First-principles data

According to transition-state theory on r²SCAN+rVV10, the reaction [C2H5S]* + Ru(EtCp)2 → EtCp* + [C2H5S]Ru(EtCp) (Ru(EtCp)2 = bis(ethylcyclopentadienyl)ruthenium) at a full inhibitor layer of diethyl sulfide (bound by Et2S → C2H5S* + C2H5*; 2.5 per nm²) on bare Ru(0001) (1.57 nm² cell, gas at 10 Pa) (remark: not checked against measurements; from a constrained structure, not a true saddle; with estimated vibrations) has a log10 of the frequency factor for reaction of the adsorbed molecule in s⁻¹ at 250 °C of 12.8 and a log10 of the rate constant from the adsorbed state in s⁻¹ at 250 °C of -7.1.
At the transition-state theory on r²SCAN+rVV10 level, the reaction Hf(NMe2)4 → Hf(NMe2)3* + NMe2* (Hf(NMe2)4 = tetrakis(dimethylamido)hafnium) at a full inhibitor layer of C6H6 (bound by C6H6 → C6H5* + ½ H2; 2.7 per nm²) on bare W(110) (1.48 nm² cell, gas at 10 Pa) (remark: not checked against measurements; from a constrained structure, not a true saddle; the inhibitors move aside, over an unknown barrier; with estimated vibrations) shows a log10 of the frequency factor for reaction of the adsorbed molecule in s⁻¹ at 250 °C of 8.2 and a log10 of the rate constant from the adsorbed state in s⁻¹ at 250 °C of -20.0.
At the transition-state theory on r²SCAN+rVV10 level, the reaction Mo(NMe2)4 → MoC8H24N4* (in which the surface's N-Si bond parts; Mo(NMe2)4 = tetrakis(dimethylamido)molybdenum) on amorphous Si3N4 with 4.3 NH2 and 4.3 NH per nm² (1.16 nm² cell, gas at 10 Pa) (remark: this method missed its lab check on sticking probabilities; a structure isn't fully relaxed; its edge-sharing tetrahedra may be unusually reactive; one patch of a glass that a learned potential made; the adsorbed and transition states count from slightly different forms of the surface; the slab has a lower form; with estimated vibrations) shows a log10 of the frequency factor for reaction of the adsorbed molecule in s⁻¹ at 250 °C of 11.9 and a log10 of the rate constant from the adsorbed state in s⁻¹ at 250 °C of -1.7.